crystal; symmetry; case; theory; remark; bulk modulus [GPa]
Mn2SbBi; R-3m; on the lattice of Sc2SbBi; PET-OMat-S (machine-learned potential); -; 29
Ba2IrAl; R3m; -; HSE06; -; 19
trigonal As₂Li₃Y; P3̄m1; -; HSE06; -; 59
trigonal Al₂C₂Cr₃Zr; P3m1; -; HSE06; -; 189
tetragonal As₂Mg₄PRb; P4/mmm; on the lattice of CsMg4PAs2; MACE-MPA-0 (machine-learned potential); -; 15
RbNaBa2P2; P-4m2; -; PET-OMat-S (machine-learned potential); -; 26
tetragonal LuSn₂Zn; P4/nmm; -; HISS; -; 69
hexagonal Al₃Cu₂Sc; P6/mmm; -; GGA-PBEsol; -; 110
rhombohedral Ca₄Sn₂Zn; R3̄m; -; PET-OMat-S (machine-learned potential); -; 32
tetragonal HfMgP₂Ti₂; I4mm; -; GGA-PBEsol; -; 131
Hf4N2O5; I4cm; -; GGA-PBEsol; -; 237
orthorhombic AlB₄Mn₂Mo; Pmmm; -; MACE-MPA-0 (machine-learned potential); -; 219
Co4PtCu; Pmm2; -; SevenNet-0 (machine-learned potential); -; 195
orthorhombic CoMnPtV; Pmmm; -; r²SCAN; doubtful; 162
hexagonal BiCHf₂; P6₃/mmc; -; SevenNet-0 (machine-learned potential); -; 119
monoclinic InSr₂Te₄Y; P2/m; -; r²SCAN; -; 36
monoclinic Al₅Pt₂Ti; P2/m; -; GGA-PBEsol; -; 146
orthorhombic AgAlCuPt; Pmmm; -; EAM (force field); doubtful: it relaxed to a cell whose proportions differ from the given one's by over 8%; 142
tetragonal As₄Nb₂Si₄TaW; I4mm; on the lattice of TaWNb2Si4P4; PET-OMat-S (machine-learned potential); -; 215
monoclinic CuGaHg₂Se₄; Cm; -; PET-OMAD-S (machine-learned potential); -; 52
tetragonal Cu₄MgP₂; P4₂/mnm; -; MACE-MPA-0 (machine-learned potential); -; 104
orthorhombic CGeSi₃; Imm2; -; PET-OMat-S (machine-learned potential); -; 107
tetragonal ClO₄Sb₂Y; P4/mmm; -; MACE-MPA-0 (machine-learned potential); -; 81
orthorhombic Co₃Fe₂Ni₂Pt; Cmmm; -; GGA-PBEsol; -; 234